Simulation summary

When La$_{4}$Se$_{3}$ (space group R$\bar{3}$m) is calculated with r2SCAN+rVV10, the L* value is 61, the colour parameter a* is 13, the color parameter b* is 2 and the chroma (C*$_{ab}$) is 13.

When Bi$_{2}$Au$_{3}$Pd$_{2}$ (space group P$\bar{1}$) is calculated with DFT (r2SCAN), the L* value is 82, the colour parameter a* is 0.00, the color parameter b* is 3 and the chroma (C*$_{ab}$) is 3.